Calculated properties

When one impact of a neutral 25 eV Xe atom on initially bare Si(100), with buckled dimers (p(2×2)), after adding 10.2 Cl per nm² (incident along the normal, aimed at a point 0.1 Å from the highest Si atom, on a line that passes 1.85 Å from Cl 1.0 Å above the top and 0.10 Å from Si at the top, slab at 0 K) is calculated with r2SCAN (remark: not checked against measurements; one trajectory, not a mean), the net energy change of the relaxed slab plus any departed species at rest, relative to the pristine slab and the free projectile is 3.02 eV.

When a Ga atom (bonded to 4 O and 1 H; to 5 O without the defect; 1.74 Å from the defect) at an O vacancy holding one H (charge +1; as H on metal; the missing O was bonded to 3 Ga; nearest metals Ga at 1.7 Å, Ga at 1.9 Å, Ga at 2.2 Å, In at 3.2 Å and Ga at 3.7 Å) in amorphous In-Ga oxide (In:Ga = 1:2) is calculated with HSE06 on r2SCAN geometries (remark: such values missed their lab check; a learned potential made the glass; includes a lasting rearrangement of the glass; the sign means little, as η is near 1), the ⁷¹Ga quadrupole coupling C_Q (eQV_zz/h) is 15.7 MHz.